Computed values

Ba$_4$Bi$_2$PN (space group Amm2, no. 38) by LDA+SOC (remark: doubtful: it includes the strain energy of another functional's geometry) → E$_f$ -0.73 eV atom⁻¹